SrCrCl4 (I4/mcm) was studied in r2SCAN+U+rVV10, where its mass per unit volume equals 3.07 g cm⁻³ and its E_compound − E_competing phases equals 24 meV atom⁻¹.
rhombohedral BaPt(BO3)2 (R-3) was studied in HSE, where its calculated smallest direct gap equals 4.16 eV.
monoclinic RbNi(SeH)Se (P21/m) was studied in DD-r2SCANH with spin-orbit coupling, where its energy by which the lowest direct gap exceeds the band gap with the DD-r2SCANH functional equals 0.04 eV.
K2NaGaAs2 (Ibam) was studied in rev-vdW-DF2, where its mass per unit volume equals 3.26 g cm⁻³ and its E_compound − E_competing phases equals -51 meV atom⁻¹. In experiments on K2NaGaAs2 (Ibam), the density is 3.25 g/cm³ (X-ray density).
Cs2NiAs2 (Pmma) was studied in r²SCAN, where its V/N equals 35.9 Å^3/atom.
cubic ordered Hf0.5Zr0.5V2 (F-43m) was studied in GGA-PBEsol, where its mass per unit volume equals 8.30 g cm⁻³ and its D(EF) equals 1.88 per eV per atom.
Within PBE with independent particles and HSE06's gap, at 589 nm, trigonal TmAgTe2 (P3m1) (gap: HSE06, wavelength: 589, thickness: 500) (remark: 4f levels left out) is found to have a refractive index at 589 nm (for photon energies below the direct gap) of 3.43 and a refractive-index anisotropy Δn at 589 nm (when below the direct energy gap) of 0.090.
Within r²SCAN, cubic NaLi2As (Fm-3m) is found to have a calculated smallest direct gap of 2.33 eV.
Within r²SCAN, CsScSnO4 (C2/m) is found to have a mass per unit volume of 4.81 g cm⁻³, an E_compound − E_competing phases of 15 meV atom⁻¹ and a crystal binding energy relative to isolated atoms of 5.28 eV per atom.
triclinic Cu2Hg(CN)4 (P1) was studied in r2SCAN, on the structure from r2SCAN+rVV10, of the electrons alone, at long wavelengths, where its r2SCAN refractive index equals 2.013 and its r2SCAN birefringence equals 0.589.
monoclinic Mg5CoO6 (C2/m) was studied in PBE+U, where its mass per unit volume equals 3.95 g cm⁻³.
Within r2SCAN+rVV10, tetragonal VF2 (P42/mnm) is found to have a mass per unit volume of 4.02 g cm⁻³, an E_compound − E_competing phases of -110 meV atom⁻¹ and a crystal binding energy relative to isolated atoms of 5.29 eV per atom. When VF2 (P42/mnm) is measured, the density is 3.96 g/cm³ (293 K).
Within r2SCAN+rVV10, monoclinic Hg4OF2 (Cc) is found to have a calculated smallest direct gap of 1.15 eV.
Within r2SCAN+rVV10, orthorhombic ordered Hg0.5Cd0.5Te (Pmc21) is found to have a mass per unit volume of 6.80 g cm⁻³, an E_compound − E_competing phases of 10 meV atom⁻¹ and a crystal binding energy relative to isolated atoms of 2.10 eV per atom.
monoclinic BeV2F6 (P21) was studied in r2SCAN+U, where its magnetization M equals 0.00 μB per atom.
Within r²SCAN, BaSrHfZrO6 (F-43m) is found to have a formation energy of -3.60 eV per atom.